Task: estimate the PBEsol on HSE06 geometries result for the H_i-W_Hf associate in ordered Hf0.5Zr0.5O2 [#7] (polar orthorhombic phase, Hf and Zr in alternate (001) planes, charge -1, spin 1, about C1 symmetry, nucleus: W with 1 H at 1.70 Å and 6 O at 2.05 to 2.20 Å, part of the defect and with the most spin) (remark: transition-metal guests' couplings missed their lab check; the orbital term is left out, and may be large; the isotropic part lacks core polarization).
Answer: dipolar hyperfine constant T(¹⁸³W) (A∥ = A_iso + 2T) 12.0 MHz